Simulation summary

## monoclinic HfO$_2$(001) (aminated, bridging NH$_2$: 3.8 nm⁻², bridging OH: 3.8 nm⁻²), reaction [C6H6N]* + MoO2Cl2 → Cl* + [C6H6N]MoO2Cl at a full inhibitor layer of aniline (bound by aniline + NH2* → C6H6N* + NH3; 3.8 per nm²), A = 1.06 nm², P = 10 Pa
transition-state theory on HSE06-D3(BJ)//r²SCAN+rVV10 results
remark: not checked against measurements; an unconfirmed saddle; the slab has a lower form; with estimated vibrations
log10 of the net rate per site in s⁻¹, ignoring competing reactions (250 °C): -6.5
log10 of the net rate per site in s⁻¹, ignoring competing reactions (400 °C): -5.3
log10 of the net rate per site in s⁻¹, ignoring competing reactions (550 °C): -4.4